Calculated properties

DFT-PBE gives Al4Te2SeS (Pm) (-0.5% biaxial strain in the (100) plane) a computed electronic band gap of 1.5 eV. DFT (LDA) predicts that MgSnO3 (magnesium metastannate) (R3m) (cell parameters taken from MgGeO3) has a computed electronic band gap of 0.2 eV. When MgSnO3 (phase not stated) is measured, the optical gap is 3.38 eV (film, direct allowed, spray-deposited from 1:1 Mg:Sn solution, annealed at 500 C, Tauc plot). HSE06@PBE predicts that Al2Se3 (C2/m) has a computed electronic band gap of 1.6 eV. Measurements on Al2Se3 (defect wurtzite, P63mc) find a band gap of 3.1 eV (300 K). rSCAN predicts that β-silicon nitride has a computed electronic band gap of 5.0 eV. When Si3N4 (amorphous) is measured, the band gap is 5.0 eV (stoichiometric).